Ga2AlB3N2As4 (Cm) by PBEsol => average B nearest-neighbor distance 1.707 angstrom, average Al nearest-neighbor distance 2.293 angstrom